First-principles data

Formula & Space group & System & Theory & Remark & Work function [eV] \\
\hline
L12 Fe$_{3}$Pd & - & (111) surface, 4.3 Å slab & r2SCAN meta-GGA & - & 4.56 \\
PtNiGeSi & P4mm & (110) surface, 4.8 Å film & DFT-LDA & - & 5.07 \\
FeB-type YNi & Pnma & (001) surface, 5.5 Å slab & DFT (PBEsol) & - & 3.03 \\
CuAuSn & - & (001)-cut slab, approximately 13 Å thick, with Sb on the outermost Sn sites & DFT (PBE) & - & 4.72 \\
orthorhombic RhGe & - & (001) surface, 6.5 Å slab & r2SCAN+SOC & - & 4.75 \\
Au$_{2}$InGa$_{2}$ & P6$_{3}$/mmc & (0001) surface, 12.8 Å slab & DFT-LDA & doubtful & 4.27 \\
MoReS$_{4}$ & Pmmn & 2D form, 1-layer slab & PBE+D3(BJ) & - & 4.49 \\
HfNbN$_{2}$ & Pmmn & (001) surface, 5.3 Å slab & optB88-vdW & - & 3.19 \\